Calculated properties

The reaction MoO2Cl* → MoO2* + Cl* (further dissociation; following MoO2Cl2 → MoO2Cl* + Cl*; the grafted Mo is bonded to one N and one Ti of the surface) on bare TiN(100) (1.16 nm² cell) was studied in r2SCAN+rVV10 (remark: not checked against measurements), where its reaction energy to the product, at the best site found equals 0.37 eV.

Within r2SCAN+rVV10, the reaction O-H* + Ru(tmm)(CO)3 → O-Ru(CO)3(tmm·H)* (Ru(tmm)(CO)3 = tricarbonyl(trimethylenemethane)ruthenium) at a full inhibitor layer of (dimethylamino)trimethylsilane (bound by SiMe3(NMe2) + H* → SiC3H9* + C2H7N; 2.8 per nm²) on amorphous SiO2 with 4.1×10¹⁴ OH/cm² (1.45 nm² cell) (remark: not checked against measurements; one patch of a glass that a learned potential made; the slab has a lower form) is found to have a ΔE, separated reactants → adsorbed products of 1.49 eV.

Within r2SCAN+rVV10//rev-vdW-DF2, the reaction cyclo[CH(Si)CHCHCHCH]* → (Cp)* + Si* on Si-terminated NiSi2(111) (remark: not checked against measurements) is found to have a ΔE_rxn (species adsorbed separately) of -0.05 eV.

Within optB88-vdW//rev-vdW-DF2, the reaction MoO2Br* → MoO2* + Br* on Mo(111) (remark: this method puts whole depositions too far uphill) is found to have a ΔE_rxn (species adsorbed separately) of -0.21 eV.

cyclo[C(CH2CH3)(SiCl)CHCHCHCH]* dissociation to (EtCp)* and SiCl* over Si-terminated IrSi(011) (indexed with b < a < c) was studied in rev-vdW-DF2 (remark: not checked against measurements), where its ΔE_rxn (species adsorbed separately) equals 0.16 eV.

the reaction SiHOCH(CH2N(CH3)2)(CH3)* → SiOCH(CH2N(CH3)2)(CH3)* + H* on Ni/Si-terminated NiSi(010) (axes b < a < c) was studied in r2SCAN+rVV10//rev-vdW-DF2 (remark: not checked against measurements), where its ΔE_rxn (species adsorbed separately) equals -0.28 eV.

Within HSE06-D3(BJ)//r2SCAN+rVV10, the reaction BuSH → SBu* + H* (by S-H scission, opening one of the surface's Si-N bonds; BuSH = butanethiol) on amorphous Si3N4 with surface densities of 4.3 NH2 and 4.3 NH per nm² (1.16 nm² cell) (remark: not checked against measurements; its edge-sharing tetrahedra may be unusually reactive; one patch of a glass that a learned potential made; the slab has a lower form) is found to have a ΔE, separated reactants → adsorbed products of -0.81 eV.

the decomposition SiF2I2* → SiF2I* + I* over MnP-structured RhSi (011), Si termination, axes b < a < c was studied in RPBE//rev-vdW-DF2 (remark: not checked against measurements), where its ΔE_rxn (species adsorbed separately) equals -1.15 eV.